DFT results

compound & space group & system & functional & remark & result & lab value \\
\hline
monoclinic KSbS$_{2}$ & No. 15 & - & r2SCAN meta-GGA & - & electrons' distance to the next band at their edge 0.11 eV; holes' least distance to the next band, among the states near their edge 0.55 eV; hole mass in the lightest direction 0.71 mₑ; hole mass in the heaviest direction 2.03 mₑ; distance from the holes' edge to the other spin's 0.00 eV; holes' distance to the next band at their edge 0.62 eV & - \\
scheelite GdVO$_{4}$ & - & neutral vanadium monovacancy (v$_{V}$), V-rich & r2SCAN+U & - & formation energy 12.49 eV & - \\
monoclinic MgCrO$_{4}$ & No. 12 & - & HSE06 hybrid DFT & - & calculated band gap 3.77 eV & - \\
orthorhombic LaHf$_{3}$N$_{5}$ & No. 63 & - & r2SCAN meta-GGA & - & magnetic moment 0.00 μB per atom & - \\
hexagonal ZnWN$_{2}$ & No. 194 & - & HSE06+D3 & - & calculated least direct gap 2.51 eV; calculated band gap with spin-orbit coupling 1.03 eV; density 12.12 g/cm³; energy above competing phases -66 meV/atom & - \\
tetragonal Rh$_{3}$Ga & No. 139 & - & r2SCAN meta-GGA & - & shear modulus 98 GPa; Young's modulus 260 GPa & - \\
trigonal Ga$_{3}$SiCN$_{3}$ & No. 156 & - & r2SCAN meta-GGA & no self-trapped carrier was found & hole self-trapping energy 0.00 eV & - \\
monoclinic ScGa$_{7}$Nb$_{8}$O$_{32}$ & No. 8 & - & r2SCANh & - & volume 12.5 Å³ per atom & - \\
InNbO3 & R-3 & gap: HSE06, wavelength: 589, thickness: 500 & r2SCAN with independent particles and HSE06's gap, at long wavelengths & - & long-wave refractive index by independent particles 2.37; long-wave birefringence by independent particles 0.126 & - \\
B2 USb(110) surface & - & - & r2SCAN meta-GGA & - & surface energy 0.63 J/m² & - \\
chalcopyrite AgGaS2 & I-42d & - & r2SCAN+rVV10 & - & density 4.73 g/cm³; energy above competing phases -61 meV/atom; cohesive energy 3.71 eV/atom & density 4.72 g/cm³ (chalcopyrite, X-ray) \\
tetragonal Mn$_{6}$RhPt & No. 123 & - & r2SCAN meta-GGA & - & density 9.18 g/cm³; energy above competing phases 14 meV/atom; cohesive energy 4.20 eV/atom; states at Fermi level 0.38 per eV per atom & - \\